crystal  case  theory  remark  Ir 4f7/2 core-level binding energy relative to EF (calibrated against one experimental peak) [eV]  XPS chemical shift of Ir 4f7/2 from the substrate component [eV]  initial-state part of BE(Ir 4f7/2) − BE(substrate Ir 4f7/2) [eV]  final-state contribution to the Ir 4f7/2 core-level shift relative to the substrate peak [eV]
pristine Ir(111)  surface Ir atom (bonded to H and 9 Ir, and to Si of the adsorbate; 0.1 Å above the adsorbate-free surface's top heavy atom; one of 2 alike) beside reacted SiH2Cl2 (split into Cl2Si (on Ir) and 2 × H (on Ir)), at a coverage of 0.98/nm²  r2SCAN ΔSCF on r2SCAN+rVV10 geometries  its lab check passed, but had no case like this; other products may be lower  60.62  -0.19  -0.43  0.24